First-principles data

scandium digermanide (ScGe2) [Cmcm] (shear strain of +1.12% between the [100] and [001] directions) was studied in rSCAN, where its N(E) within ~0.2 eV of E_F equals 0.379 states/eV per atom.

W6NbTa [P4/mmm] (+2% (001) biaxial strain) was studied in DFT (PBEsol) (remark: doubtful: the k-mesh, or the interpolation on it, may be too coarse), where its N(E) within ~0.2 eV of E_F equals 0.368 states/eV per atom.